DFT results

r2SCAN+D3(BJ) run on rhombohedral BiInSb2S6 (R3m, No. 160) (remark: without LO-TO splitting) finished: highest-frequency Γ mode without LO–TO splitting = 289 1/cm
PBEsol run on Li3BiSe3S (Cm) (remark: doubtful) finished: direction-averaged optical dielectric constant = 9.184, directionally averaged long-wavelength refractive index = 3.030
HSE06 run on orthorhombic KCd2InTe2Se2 (Fmm2, No. 42) finished: computed electronic band gap = 1.50 eV
r²SCAN run on monoclinic MgCdZn2Te2S2 (Cm, No. 8) finished: max. Γ phonon freq. (computed cell) = 341.0 1/cm, E_mix (ref. MgCdZn2S4 and MgCdZn2Te4, both Cm) = 57.10 meV per atom